PBE predicts that monoclinic NaLaHfZrO6 [Cm, #8] (remark: doubtful: it includes the strain energy of another functional's geometry) has an energy of mixing from NaLaZr2O6 and NaLaHf2O6 in the Imm2 structure of -0.178 meV/atom.